crystal  space group  case  lab value  theory  result
ordered K0.25Li0.75Br  I-42m, tetragonal  -  -  r2SCAN  ΔEf -1.8 eV per atom
Bi2O2Te  I4/mmm  -  -  r2SCAN with spin-orbit coupling  E_inv (r2SCAN, negative for inverted bands) 0.69 eV
half-Heusler LiZnN  -  -  -  r2SCAN  effective mass of electrons 0.16 m₀
cristobalite-type PON  I2_12_12_1, orthorhombic  -  -  PBE0  DFT-PBE0 energy gap Eg 7.51 eV
HfTaTe  P4/nmm, tetragonal  -  -  r2SCAN+rVV10  magnetic moment 0.0 μB/atom
gamma-InSe  -  start: r²SCAN  smallest direct gap 1.35 eV (rhombohedral)  G0W0@r2SCAN  lowest direct r2SCAN+G0W0 bandgap 1.44 eV; ΔEg (direct minus fundamental, G0W0 from r²SCAN) 0.00 eV
HgBeCl3  P-1, triclinic  -  -  r2SCAN+rVV10  average volume per atom 23 A^3/atom
Sc2PtCd  Fm-3m  -  -  r2SCAN  magnetic moment 0.0 μB/atom